r²SCAN+SOC predicts that Cu2B2S2TeSe (C2) has a computed band gap Eg of 1.50 eV.
DFT (r2SCAN) predicts that FeCo6Pd (Pmm2) has a computed band gap Eg of 0.00 eV.
rev-vdW-DF2 gives Fe4IrPdGe2 (P-4m2) an electronic DOS in a window of about ±0.2 eV centered on the Fermi energy of 0.650 states/eV per atom, a spin polarisation of the electronic states near the Fermi level of -47.95 % and a maximum atom-resolved spin moment of 2.631 Bohr magnetons.
hybrid DFT (HSE06) gives Ni3In (P63/mmc) (-0.8% [0001] uniaxial strain) an electronic DOS in a window of about ±0.2 eV centered on the Fermi energy of 0.370 states/eV per atom, a spin polarisation of the electronic states near the Fermi level of -32.72 % and a maximum atom-resolved spin moment of 0.660 Bohr magnetons.
DFT (r2SCAN) gives Ga5P2AsSb2 (I-4m2) a CBM effective mass of 0.07 m0.
OFR2 predicts that CaAgGa3 (I-4m2) has an electronic DOS in a window of about ±0.2 eV centered on the Fermi energy of 0.334 states/eV per atom.
HSE06+BSE predicts that Ge2H8N2 (P21/c) has an electron–hole binding energy of the lowest direct excitonic state of 0.870 eV, a photon energy of the first optically allowed exciton resonance of 3.326 eV and an index of refraction at 589 nm (excitons included) of 1.969.
HSE06+D3 predicts that GeH3Cl (Cmc21) (at 2 GPa) has a distance from germanium to the furthest atom in its first coordination sphere of 1.509 Å and a change in cell volume of -16.90 %.
MACE-MPA-0 (machine-learned potential) predicts that Pt2PdNi3 (P2/m) has a min. optical phonon freq. at Γ (imag. as negative) of 66.18 cm^-1.
TPSS predicts that MnPd5Si (P4/mmm) has a formation energy of -0.45 eV atom⁻¹.
r²SCANh predicts that Na2MnF6 (P-31m) (spins alternating (10-10) planes) has a maximum atom-resolved spin moment of 2.620 Bohr magnetons and a total energy relative to the ferromagnetically initialized calculation of -0.07 meV per Mn atom.
hybrid DFT (HSE06) gives MgCd2S2Se (I4mm) (remark: doubtful: it includes the strain energy of another functional's geometry) a formation energy of -0.88 eV atom⁻¹.